crystal  space group  theory  result
CsLiB2C14  Amm2  GGA-PBEsol  shear modulus 71 GPa; tensile modulus 177 GPa
(130) TiNbGaGe3 surface  C2  r²SCAN  γ_surf 1.50 J/m²
(0001) TiW17S36 surface  P-6m2  r²SCAN+rVV10  γ_surf 0.20 J/m²
cadmium orthosilicate  Pnma  r²SCAN  computed E_gap 2.27 eV